Calculated properties

We ran rev-vdW-DF2//r2SCAN+rVV10 on a neutral Ge atom on Si's site in H/Si(001)-(2×1) (2.36 nm² simulation cell) (remark: r2SCAN+rVV10 missed its lab check) and found that its sixth-layer segregation energy, referenced to the ninth layer, negative if favourable is 0.00 eV.
We ran rev-vdW-DF2//r2SCAN+rVV10 on a neutral Sn atom on Si's site in 2×1-reconstructed, hydrogen-passivated silicon (001) surface under −1.5% epitaxial strain (computational cell spanning 2.29 nm^2) (remark: r2SCAN+rVV10 missed its lab check) and found that its segregation energy from the ninth atomic layer to the sixth atomic layer (negative if favourable) is -0.02 eV.
When a neutral C atom on Si's site in clean Si(001)-2×1, strained by +1.5% in its plane (computational cell spanning 2.44 nm^2) is calculated with r2SCAN+rVV10 (remark: this method missed its lab check), the segregation energy from the ninth atomic layer to the sixth atomic layer (negative if favourable) is -0.04 eV.
When a neutral Sb atom on Si's site in clean Si(001)-2×1, calculated in a cell of four dimers (1.18 nm² cell) is calculated with RPBE//r2SCAN+rVV10 (remark: r2SCAN+rVV10 missed its lab check), the sixth-layer segregation energy, referenced to the ninth layer, negative if favourable is -0.22 eV.